| Compound | System | Theory | Remark | Result |
|---|---|---|---|---|
| nitrided SiO2 on 4H-SiC(11-20) | C atom (bonded to 1 C at 1.65 Å and 3 Si at 1.92 to 1.94 Å; bonded to the added C; 3.8 Å into the 4H-SiC from the interface) at C on Si's site (charge 0; 3.7 Å into the 4H-SiC from the interface) in a stack | HSE06 ΔSCF | atoms' shifts narrowly missed their lab check; one small model of the interface | C 1s binding energy minus its average over interior sites of the 4H-SiC without the defect 0.70 eV |
| α-quartz SiO2(10-10) with 7.6 vicinal silanols per nm² | C atom (bonded to 3 H and Al; C-Al 1.97 Å) of intact adsorbed AlMe3, coverage 0.76 per nm² | PBEsol ΔSCF on r2SCAN+rVV10 geometries | not checked against measurements | ΔBE(C 1s) vs. C bonded to 3 H and Al in AlMe3(g) -1.15 eV |
| bare β-Si3N4(0001) | C atom (bonded to 2 C and F) of intact adsorbed hexafluorobutadiene, coverage 0.67 per nm² | PBEsol ΔSCF on r2SCAN+rVV10 geometries | not checked against measurements; the surface is metastable, as it has a lower form; at best metastable, as a reacted form is lower; less sure, as electrons probably drifted into a level that the hole pulls down | C 1s XPS binding-energy shift vs. the C with 2 C and F neighbors in gas-phase C₄F₆ -0.65 eV |
| fluorinated monoclinic HfO₂(1̄11) surface (18.3 F/nm²) | C atom (in CH4, which has no bond to the surface; bonded to 4 H) of reacted AlHMe2 (split into CH3Al (on F) and CH4 (with no bond to the surface)), adsorbed at an areal density of 0.76/nm² | r2SCAN ΔSCF on r2SCAN+rVV10 geometries | not checked against measurements; the surface is metastable, as it has a lower form; other products may be lower | core-level C 1s binding-energy shift (relative to C bonded to 3 H and Al in gaseous AlHMe2) 1.10 eV; initial-state part of the C 1s shift (relative to C bonded to 3 H and Al in gaseous AlHMe2) 1.44 eV; final-state (screening) part of the C 1s shift (relative to C bonded to 3 H and Al in gaseous AlHMe2) -0.34 eV |
| hydroxylated α-Al2O3(0001), with 15.3 bridging OH per nm² | C atom (in a molecule with no bond to the surface; bonded to 3 H and Si; one of 6 alike) of intact adsorbed SiMe3(NHSiMe3), coverage 0.73 per nm² | PBEsol ΔSCF on r2SCAN+rVV10 geometries | not checked against measurements | core-level C 1s binding-energy shift (relative to C bonded to 3 H and Si in gaseous SiMe3(NHSiMe3)) -1.16 eV |